Computed values

## the gas-phase addition OsO4 + BH3 → OsH(O)3(BH2O)
ωB97X-D3(BJ) results
Hirshfeld charge on the Os in the product: 0.87 e
Hirshfeld charge on the B in the product: 0.19 e

## OsO₄ + H₂ → OsH(O)₃(OH) (addition, gas phase)
ωB97X-D3(BJ) results
remark: a species has a lower, rearranged form
Hirshfeld charge on the Os in the product: 0.83 e